{"compound": "amorphous InGaZnO_x (In/Ga/Zn molar ratio 2/1/2)", "system": "Zn atom (neighbours O at 1.93, 1.98, 2.01 and 2.04 Å; nearest metal Zn at 3.02 Å; 3.02 Å from the defect) at interstitial H (charge +1; as a hydroxyl; nearest metals Ga at 2.4 Å, In at 2.4 Å, In at 2.7 Å, Zn at 2.8 Å and Zn at 3.0 Å)", "method": "LAK on r²SCAN geometries", "remark": "such values missed their lab check; a learned potential made the glass", "quadrupole coupling C_Q of ⁶⁷Zn [MHz]": 12.0, "field-gradient asymmetry η": 0.54}
{"compound": "single Cd atom on freestanding pristine hexagonal bilayer SiO2", "system": "activated state for permeation through the membrane", "method": "r²SCAN+rVV10", "distance from the sheet's mid-plane [Å]": 2.14, "Bader charge of Cd [e]": 0.16, "Hirshfeld moment of Cd [μB]": 0.00, "net spin moment [μB]": 0, "shortest Cd-O distance [Å]": 2.74, "shortest Cd-Si distance [Å]": 3.12}
{"compound": "non-crystalline Si3N4 with 4.3 surface NH2 and 4.3 surface NH per square nanometer", "system": "reaction Mo(CO)6 → Mo(CO)5* + CO at a full inhibitor layer of butanoic acid (bound by nPrCOOH + NH2* → C4H7O2* + NH3; 4.3 per nm²), less one molecule per cell,, at a gas pressure of 10 Pa, in a 1.16 nm² simulation cell", "method": "transition-state theory on optB88-vdW//r²SCAN+rVV10", "remark": "not checked against measurements; an unconfirmed saddle; its edge-sharing tetrahedra may be unusually reactive; one patch of a glass that a learned potential made; the separated products may be too high; the slab has a lower form; with estimated vibrations", "log10 of the net rate per site in s⁻¹, ignoring competing reactions (150 °C)": -11.9, "log10 of the net rate per site in s⁻¹, ignoring competing reactions (250 °C)": -9.7, "log10 of the net rate per site in s⁻¹, ignoring competing reactions (350 °C)": -8.2}
{"compound": "amorphous SiO2 with 4.1 OH per 100 Å² of surface", "system": "ethanol adsorbed, cell footprint 1.45 nm²", "method": "transition-state theory on optB88-vdW//r²SCAN+rVV10", "remark": "not checked against measurements; one patch of a glass that a learned potential made; the slab has a lower form", "Arrhenius activation energy of molecular desorption (250 °C) [eV]": 1.01, "log10 of the rate constant of molecular desorption in s⁻¹ (150 °C)": 5.0, "log10 of the rate constant of molecular desorption in s⁻¹ (250 °C)": 7.3, "log10 of the rate constant of molecular desorption in s⁻¹ (350 °C)": 8.8, "log10 of the rate constant of molecular desorption in s⁻¹ (450 °C)": 9.9}
{"compound": "zinc-blende Ge0.5Si0.5", "space_group": "F-43m", "system": "Re-on-Ge substitution, ordered approximant, net defect charge -1 e, 1×10²⁶ defects/m³, e-ph scattering omitted", "method": "r²SCAN + T-matrix and Boltzmann transport", "remark": "this method missed its lab check on dopants that give free carriers; the real, disordered material conducts heat much less well", "mean phonon-defect scattering rate from the force-constant change alone (0.5 THz) [ns⁻¹]": 0.0064, "mean phonon-defect scattering rate from the force-constant change alone (1 THz) [ns⁻¹]": 0.096, "mean phonon-defect scattering rate from the force-constant change alone (1.5 THz) [ns⁻¹]": 0.47, "mean phonon-defect scattering rate from the force-constant change alone (2 THz) [ns⁻¹]": 2.0, "mean phonon-defect scattering rate from the force-constant change alone (3 THz) [ns⁻¹]": 29, "mean phonon-defect scattering rate from the force-constant change alone (4 THz) [ns⁻¹]": 15}
{"compound": "gaseous Co(NMe2)2⁻", "system": "triplet, anion of: bis(dimethylamido)cobalt", "method": "ωB97X-D3(BJ)", "zero-point energy [eV]": 4.350}
{"compound": "Ta(NH3)I* → TaI* + NH3* on the N-terminated ε-TaN(10-11) surface", "method": "optB88-vdW//rev-vdW-DF2", "remark": "the same calculation in rev-vdW-DF2 missed its lab check", "activation barrier from the adsorbed reactant [eV]": 0.65}
{"compound": "a-InGaZnO4 (cooling rate 270 K/ps)", "system": "H atom (neighbours Zn at 1.66 Å (which has 3 O), Zn at 1.76 Å (3 O); nearest O at 2.79 and 2.80 Å) at an O vacancy holding one H (charge +1; as H on metal; the missing O was bonded to 1 In and 3 Zn; nearest metals Zn at 1.9 Å, Zn at 1.9 Å, Zn at 2.3 Å, In at 2.4 Å and Ga at 3.6 Å)", "method": "r²SCAN", "remark": "such values missed their lab check, which had only other elements; a learned potential made the glass", "quadrupole coupling C_Q of ²H [MHz]": 0.053, "field-gradient asymmetry η": 0.60}